DFT results

C [Fd-3m], Be on C's site, charge -1, spin 1/2, about C3v symmetry, nucleus: C with 3 C at 1.50 to 1.53 Å and 1 Be at 1.63 Å, 2.72 Å from the atom with the most spin, mean of 3 alike by DD-PBE0 on HSE06 geometries -> isotropic ¹³C hyperfine coupling a 10.5 MHz, axial ¹³C hyperfine coupling b (A∥ = a + 2b) 5.79 MHz, net spin on the atom (in its Voronoi cell) 0.042 electrons
4H-carborundum, pair made of the O interstitial and a Ti-for-Si substitution (O(i)–Ti(Si)), 4H polytype, charge -1, spin 1/2, on the quasi-cubic site of Si, about Cs symmetry, nucleus: C with 4 Si at 1.86 to 1.90 Å, 4.68 Å from the atom with the most spin, mean of 2 alike by PBEsol on HSE06 geometries (remark: this charge is never the stable one; sensitive to the k-mesh) -> isotropic ¹³C hyperfine coupling a 24.2 MHz, axial ¹³C hyperfine coupling b (A∥ = a + 2b) 0.72 MHz, net spin on the atom (in its Voronoi cell) 0.010 electrons